formula  symmetry  system  method  remark  result
Ti2VSi2  P4/mbm  Ge substituting for Si, 1 in 12  DFT (r2SCAN)  -  mean density of states in a window of roughly ±0.4 eV centred on E_F 0.569 states/eV per atom
GeSb2Te4  R3m  magnesium substitutional on germanium, Mg doping level: 14.3%  r²SCAN+rVV10  -  lattice constant a 4.230 Å; c-axis lattice parameter 42.79 Å; average distance from the impurity site to the 3 nearest atoms 2.851 Å; volume change per atom 0.157 %
Ti2CO  P4/mmm  -  DFT (PBEsol)  -  bulk elastic modulus 261 GPa
PdAu5Cu8  Cmmm  -  SevenNet-0 (machine-learned potential)  -  shear modulus (VRH average) 26.97 GPa; Young's modulus (Voigt–Reuss–Hill average) 75.92 GPa; maximum zone-centre phonon frequency ω_max of the modelled cell 216.5 1/cm; Poisson's ratio from the Hill-averaged bulk and shear moduli 0.407; longitudinal sound velocity v_l (polycrystalline) 3.621 km s⁻¹; v_t (polycrystal) 1.433 km s⁻¹
Mg12In3Ga  P4/mmm  Au substituting for Mg (site 4 of 5), 1 in 48  DFT (r2SCAN)  -  mean density of states in a window of roughly ±0.4 eV centred on E_F 0.350 states/eV per atom
Ba2VO4  I4/mmm  (001) slab, thickness t = 6.6 Å  DFT (PBEsol)  -  mean density of states in a window of roughly ±0.2 eV centred on E_F 0.472 states/eV per atom; spin polarization near the Fermi level 81.62 %; largest local magnetic moment (spin contribution) 0.523 μB
PrAl2Si2  P-3m1  (10-11) slab, thickness t = 12.7 Å  DFT (PBEsol)  -  E_vac − E_F 3.64 eV
CrMoAs2  Pmc21  (010) slab, thickness t = 18.7 Å  DFT (PBEsol)  -  mean density of states in a window of roughly ±0.2 eV centred on E_F 0.905 states/eV per atom
ordered GaP0.5As0.5  Pmc21  neutral phosphorus-site vacancy (site 1 of 2), 32-atom host supercell  r²SCAN+D4  doubtful  total spin magnetic moment of the cell 0.333 μB; largest local magnetic moment (spin contribution) 0.041 μB
CdHg5S3Se3  Cm  -  PET-OMAD-S (machine-learned potential)  -  shear modulus (VRH average) 13.97 GPa; Young's modulus (Voigt–Reuss–Hill average) 38.57 GPa; maximum zone-centre phonon frequency ω_max of the modelled cell 260.7 1/cm; energy relative to the composition-weighted average of Hg2SSe and Cd2SSe in their R3m forms 4.634 meV atom⁻¹; Poisson's ratio from the Hill-averaged bulk and shear moduli 0.380; longitudinal sound velocity v_l (polycrystalline) 3.116 km s⁻¹
ScNi2Sb  Fm-3m  (110) slab, thickness t = 4.4 Å  DFT (PBEsol)  -  surface energy σ 1.25 J/m²
MgCd3Zn2Te6  Cm  -  DFT (PBEsol)  -  E_form -0.44 eV per atom
BaSrGe2  Pmc21  (010) surface, 18.8 Å film  hybrid DFT (HSE06)  doubtful: it includes the strain energy of another functional's geometry  surface energy σ 0.70 J/m²
Fe2AlGe  Pm-3m  lead substitutional on germanium (site 1 of 2), 1 in every 8 substituted  r²SCAN+rVV10  doubtful: the cells may be in different spin or electronic states, so their differences needn't come from the stated change  mean density of states in a window of roughly ±0.4 eV centred on E_F 0.965 states/eV per atom
Li4CaSb2  R-3m  -  PET-MAD-S 1.6 (machine-learned potential)  without LO-TO splitting  ω_max(Γ) 397 1/cm
ordered Cd0.4Zn0.6O  Imm2  silver substitutional on cadmium, 1 in every 6 substituted  r²SCAN+D4  -  computed gap between the highest occupied and lowest unoccupied levels 0.165 eV